## vanadium oxide VO2 (space group Pnma), 600 K
r²SCAN+U results
upper cut-off frequency enclosing 50% of the integrated spectral thermal conductivity κ(ω) for 100 nm grains: 101 cm-1
upper cut-off frequency enclosing 90% of the integrated spectral thermal conductivity κ(ω) for 100 nm grains: 363 cm-1

## zinc scandium chromium sulfide ZnScCrS4 (space group Imma), 300 K
r2SCAN results
upper cut-off frequency enclosing 50% of the integrated spectral thermal conductivity κ(ω) for 100 nm grains: 73 cm-1
upper cut-off frequency enclosing 90% of the integrated spectral thermal conductivity κ(ω) for 100 nm grains: 187 cm-1

## yttrium sulfide YS2 (space group P21/c), 300 K
r2SCAN results
upper cut-off frequency enclosing 50% of the integrated spectral thermal conductivity κ(ω) for 100 nm grains: 82 cm-1
upper cut-off frequency enclosing 90% of the integrated spectral thermal conductivity κ(ω) for 100 nm grains: 178 cm-1

## Y2BaGe3O10 (space group P21/m), 300 K
r2SCAN results
upper cut-off frequency enclosing 50% of the integrated spectral thermal conductivity κ(ω) for 100 nm grains: 59 cm-1
upper cut-off frequency enclosing 90% of the integrated spectral thermal conductivity κ(ω) for 100 nm grains: 231 cm-1

## SmSeO3Cl (space group Pnma), 300 K
r2SCAN results
upper cut-off frequency enclosing 50% of the integrated spectral thermal conductivity κ(ω) for 100 nm grains: 44 cm-1
upper cut-off frequency enclosing 90% of the integrated spectral thermal conductivity κ(ω) for 100 nm grains: 193 cm-1

## lanthanum platinum oxide La2Pt2O7 (space group Fd-3m), 300 K
r2SCAN results
upper cut-off frequency enclosing 50% of the integrated spectral thermal conductivity κ(ω) for 100 nm grains: 83 cm-1
upper cut-off frequency enclosing 90% of the integrated spectral thermal conductivity κ(ω) for 100 nm grains: 235 cm-1

## Li4Be3(PO4)3Br (space group P-43n), at 600 K
r2SCAN results
upper cut-off frequency enclosing 50% of the integrated spectral thermal conductivity κ(ω) for 100 nm grains: 104 cm-1
upper cut-off frequency enclosing 90% of the integrated spectral thermal conductivity κ(ω) for 100 nm grains: 269 cm-1

## copper niobium oxide CuNb2O6 (space group C2), 300 K
r2SCAN results
upper cut-off frequency enclosing 50% of the integrated spectral thermal conductivity κ(ω) for 100 nm grains: 73 cm-1
upper cut-off frequency enclosing 90% of the integrated spectral thermal conductivity κ(ω) for 100 nm grains: 248 cm-1

## Sr2MnUO6 (space group P21/c), at 600 K
r²SCAN+U results
upper cut-off frequency enclosing 50% of the integrated spectral thermal conductivity κ(ω) for 100 nm grains: 59 cm-1
upper cut-off frequency enclosing 90% of the integrated spectral thermal conductivity κ(ω) for 100 nm grains: 476 cm-1

## magnesium cobalt vanadium oxide MgCo2V2O8 (space group C2/m), 300 K
r²SCAN+U results
upper cut-off frequency enclosing 50% of the integrated spectral thermal conductivity κ(ω) for 100 nm grains: 97 cm-1
upper cut-off frequency enclosing 90% of the integrated spectral thermal conductivity κ(ω) for 100 nm grains: 285 cm-1

## zinc iron rhodium oxide Zn2FeRh3O8 (space group R-3m), 600 K
r²SCAN+U results
upper cut-off frequency enclosing 50% of the integrated spectral thermal conductivity κ(ω) for 100 nm grains: 92 cm-1
upper cut-off frequency enclosing 90% of the integrated spectral thermal conductivity κ(ω) for 100 nm grains: 221 cm-1

## yttrium aluminum sulfide YAlS3 (space group Pnma), 600 K
r2SCAN results
upper cut-off frequency enclosing 50% of the integrated spectral thermal conductivity κ(ω) for 100 nm grains: 70 cm-1
upper cut-off frequency enclosing 90% of the integrated spectral thermal conductivity κ(ω) for 100 nm grains: 286 cm-1

## zinc palladium fluoride ZnPdF6 (space group R-3), 300 K
r2SCAN results
upper cut-off frequency enclosing 50% of the integrated spectral thermal conductivity κ(ω) for 100 nm grains: 71 cm-1
upper cut-off frequency enclosing 90% of the integrated spectral thermal conductivity κ(ω) for 100 nm grains: 148 cm-1

## NiIn2GeO6 (space group R3), at 600 K
r²SCAN+U results
upper cut-off frequency enclosing 50% of the integrated spectral thermal conductivity κ(ω) for 100 nm grains: 79 cm-1
upper cut-off frequency enclosing 90% of the integrated spectral thermal conductivity κ(ω) for 100 nm grains: 202 cm-1

## Ca2PN3 (space group Cmce), at 600 K
r2SCAN results
upper cut-off frequency enclosing 50% of the integrated spectral thermal conductivity κ(ω) for 100 nm grains: 112 cm-1
upper cut-off frequency enclosing 90% of the integrated spectral thermal conductivity κ(ω) for 100 nm grains: 510 cm-1

## wurtzite-stannite Cu2HgGeS4 (space group Pmn21), at 300 K
r2SCAN results
upper cut-off frequency enclosing 50% of the integrated spectral thermal conductivity κ(ω) for 100 nm grains: 33 cm-1
upper cut-off frequency enclosing 90% of the integrated spectral thermal conductivity κ(ω) for 100 nm grains: 103 cm-1